Calculated properties

B1 O4 V1 [I4̄], at a pressure of 4 GPa; DFT-r2SCAN; mean electron effective mass 2.98 m_e
O8 Sn3 Zr1 [P3m1]; DFT (LDA) (remark: doubtful: it includes the strain energy of another functional's geometry); formation energy -1.94 eV/atom
O8 Ta1 Ti2 Y1 [I4̄m2]; DFT-PBE; mean electron effective mass 1.07 m_e
As2 Cu3 I2 Ta1 [Cmm2], at a pressure of 6 GPa; PET-MAD-S 1.6 (machine-learned potential); volume 21.8 Å³/atom
Ag2 Cu7 Ni1 Pt2 [Pmmm]; EAM (force field); bulk modulus 107 GPa
Al1 N3 Sc2 [P3̄m1], [0001] axis strained uniaxially by +0.8%; DFT-PBE; volume 10.5 Å³/atom
Ge1 Se3 Sn2 [P3̄m1]; DFT-r2SCAN (remark: doubtful: it includes the strain energy of another functional's geometry); formation energy -0.30 eV/atom
Co2FeZn [P4/mmm]; DFT-PBE; density of states within about 0.2 eV of the Fermi level 0.770 states/eV per atom; mean Fermi velocity 2.586 10⁵ m/s; spin polarisation near the Fermi level -44.68 %; largest spin moment on one atom 2.689 μB